the aqueous conversion of [Co(C3H6NO2)(H2O)4]⁺ (octahedral, quartet, ligand bound by 1 amine N and 1 carboxyl O) to [Co(C3H6NO2)(H2O)5]⁺ (octahedral, quartet, ligand bound by 1 amine N), balanced by liquid water; ligand, in any protonation state: L-alaninate | LC-ωPBE-D3(BJ)/SMD//B3LYP-D4 with no outer waters (remark: not checked against measurements) | ΔG° at 25 °C 42.7 kJ/mol
aqueous conversion of [NbOF(OH)3(H2O)]⁻ (distorted octahedral, singlet) to [NbOF(OH)3]⁻ (trigonal bipyramidal, singlet), stoichiometry completed with H₂O(l) | LC-ωPBE-D3(BJ)/SMD//B3LYP-D4 with no outer waters (remark: not checked against measurements) | ΔG° at 25 °C -3.1 kJ/mol
aqueous conversion of [In(H3SiO4)2(H2O)4]⁺ (octahedral, singlet, ligand bound by 2 O, protonated at O ×6) to [In(H3SiO4)2(H2O)5]⁺ (pentagonal bipyramidal, singlet, ligand bound by 2 O, protonated at O ×6), balanced by liquid water; ligand, in any protonation state: silicate | ωB97M-V/SMD//B3LYP-D4 with no outer waters (remark: not checked against measurements) | ΔG° at 25 °C 21.1 kJ/mol
aqueous conversion of [Ni(NO3)2(H2O)4] (octahedral, triplet, ligand bound by 2 O) to [Ni(NO3)2(H2O)3] (octahedral, triplet, ligand bound by 3 O), balanced by liquid water; ligand, in any protonation state: nitrate | ωB97M-V/SMD//B3LYP-D4 with no outer waters (remark: not checked against measurements) | ΔG° at 25 °C 3.8 kJ/mol
aqueous conversion of [Fe(C2H2N3)(H2O)5]⁺ (octahedral, quintet, ligand bound by 1 ring N) to [Fe(C2H3N3)(OH)(H2O)4]⁺ (octahedral, quintet, ligand bound by 1 ring N, protonated at ring N), balanced by liquid water; ligand, in any protonation state: 1,2,4-triazole | r2SCAN-D4/SMD//B3LYP-D4 with no outer waters (remark: not checked against measurements) | ΔG° at 25 °C 5.0 kJ/mol
aqueous conversion of [Cu(C2H4NO2)2(H2O)] (square pyramidal, doublet, ligand bound by 2 amine N and 2 carboxyl O) to [Cu(C2H4NO2)2(H2O)2] (octahedral, doublet, ligand bound by 2 amine N and 2 carboxyl O), balanced by liquid water; ligand, in any protonation state: glycinate | ωB97M-V/SMD//B3LYP-D4 with 12 explicit outer waters and a learned potential's vibrations (remark: not checked against measurements; unsure by about 10 kJ/mol) | ΔG° at 25 °C 3.0 kJ/mol
aqueous conversion of [Mg(NH2OH)(OH)(H2O)4]⁺ (octahedral, singlet, ligand bound by 1 amine N, protonated at O on N) to [Mg(NH2OH)(OH)(H2O)3]⁺ (trigonal bipyramidal, singlet, ligand bound by 1 amine N, protonated at O on N), balanced by liquid water; ligand, in any protonation state: hydroxylamine | r2SCAN-D4/SMD//B3LYP-D4 with no outer waters (remark: not checked against measurements) | ΔG° at 25 °C 21.7 kJ/mol
the aqueous conversion of [Ga(C2H4NO2)(H2O)4]²⁺ (octahedral, singlet, ligand bound by 1 O on N and 1 carbonyl O, protonated at amide N) to [Ga(C2H5NO2)(OH)(H2O)4]²⁺ (octahedral, singlet, ligand bound by 1 carbonyl O, protonated at O on N and amide N), balanced by liquid water; ligand, in any protonation state: acetohydroxamate | r2SCAN-D4/SMD//B3LYP-D4 with no outer waters (remark: not checked against measurements) | ΔG° at 25 °C 27.6 kJ/mol
the aqueous conversion of [Mn(HO2)(H2O)5]⁺ (octahedral, sextet, ligand bound by 1 O, protonated at O) to [Mn(HO2)(H2O)4]⁺ (trigonal bipyramidal, sextet, ligand bound by 1 O, protonated at O), balanced by liquid water; ligand, in any protonation state: peroxide | PBE0-D3(BJ)/SMD//B3LYP-D4 with no outer waters (remark: not checked against measurements) | ΔG° at 25 °C 3.7 kJ/mol
aqueous conversion of [Mn(C6H5O7)(H2O)4]⁻ (octahedral, sextet, ligand bound by 2 carboxyl O, protonated at alcohol O) to [Mn(C6H5O7)(H2O)3]⁻ (octahedral, sextet, ligand bound by 1 alcohol OH and 2 carboxyl O, protonated at coordinated alcohol O), balanced by liquid water; ligand, in any protonation state: citrate | ωB97M-V/SMD//B3LYP-D4 with no outer waters (remark: not checked against measurements) | ΔG° at 25 °C -21.0 kJ/mol
aqueous conversion of [In(H2O)6]³⁺ (octahedral, singlet) to [In(H2O)7]³⁺ (capped trigonal prismatic, singlet), stoichiometry completed with H₂O(l) | ωB97M-V/SMD//B3LYP-D4 with no outer waters (remark: not checked against measurements) | ΔG° at 25 °C 15.3 kJ/mol
aqueous conversion of [Hf(C4H3O6)(OH)(H2O)4] (square antiprismatic, singlet, ligand bound by 1 alcohol O and 2 carboxyl O, protonated at alcohol O) to [Hf(C4H4O6)(OH)2(H2O)2] (pentagonal bipyramidal, singlet, ligand bound by 1 alcohol OH and 2 carboxyl O, protonated at alcohol O and coordinated alcohol O), balanced by liquid water; ligand, in any protonation state: L-tartrate | ωB97M-V/SMD//B3LYP-D4 with 12 explicit outer waters and a learned potential's vibrations (remark: not checked against measurements; unsure by about 10 kJ/mol) | ΔG° at 25 °C 9.0 kJ/mol